Q: What does DFT (r2SCAN) give for the (100) surface of LuNi2Ge2 in I4/mmm (6.0 Å film)?
A: The γ_surf is 1.71 J/m².

Task: estimate the DFT (PBE) result for a (11-20)-oriented ordered Al0.5Ga0.5N surface in P3m1 (6.3 Å slab) (remark: doubtful: it includes the strain energy of another functional's geometry).
Answer: γ_surf 1.99 J/m²

Task: estimate the DFT (PBEsol) result for a (11-20)-oriented GaInAsSb surface in R3m (6.6 Å slab).
Answer: γ_surf 0.48 J/m²

Q: What does DFT (PBEsol) give for a (10-10)-oriented Cu2InAlO4 surface in P-3m1 (5.3 Å slab)?
A: The γ_surf is 0.67 J/m².

Q: What does DFT (PBE) give for a (111)-oriented alpha-Al surface (14.0 Å slab)?
A: The γ_surf is 0.81 J/m².
When Al (fcc, Fm-3m) is measured, the mean surface energy is 1.169 J/m² (polycrystal, ultrasonic measurement).

Task: estimate the DFT (PBE) result for a (101)-oriented SrFe2As2 surface in I4/mmm (7.5 Å slab) (remark: doubtful).
Answer: γ_surf 1.18 J/m²

Task: estimate the EAM (force field) result for a (010)-oriented Fe3Co2 surface in Fmmm (3.9 Å slab).
Answer: γ_surf 1.70 J/m²

Q: What does BLYP give for the (100) surface of rutile WO2 in P42/mnm (9.9 Å film) (remark: doubtful: it includes the strain energy of another functional's geometry)?
A: The γ_surf is 1.48 J/m².

Q: What does DFT (PBE) give for a (100)-oriented AgCuNiSn surface in Pmn21 (4.5 Å slab)?
A: The γ_surf is 0.82 J/m².

Task: estimate the DFT (PBEsol) result for a (10-10)-oriented RhPt surface in R-3m (3.9 Å slab).
Answer: γ_surf 2.44 J/m²

Q: What does DFT-LDA give for the (110) surface of LaB6 in Pm-3m (5.8 Å film) (remark: doubtful: it includes the strain energy of another functional's geometry)?
A: The γ_surf is 3.20 J/m².

Q: What does PET-OMAD-S (machine-learned potential) give for a (110)-oriented ordered PbS0.5Se0.5 surface in P4/mmm (9.0 Å slab)?
A: The γ_surf is 0.29 J/m².

Task: estimate the r2SCAN+rVV10 result for a (0001)-oriented SnO2 surface in P3221 (10.4 Å slab).
Answer: γ_surf 0.96 J/m²

Task: estimate the PBE+D3(BJ) result for a (001)-oriented SrMgO2 surface in Pnma (16.3 Å slab) (remark: doubtful: it includes the strain energy of another functional's geometry).
Answer: γ_surf 1.45 J/m²

Task: estimate the vdW-DF result for a (11-20)-oriented NiCo2SiGe surface in P-6m2 (7.6 Å slab) (remark: doubtful: it includes the strain energy of another functional's geometry).
Answer: γ_surf 1.49 J/m²

Q: What does PET-MAD-S 1.6 (machine-learned potential) give for a (010)-oriented ordered Ge2.5Si1.5C surface in Cm (3.7 Å slab)?
A: The γ_surf is 0.81 J/m².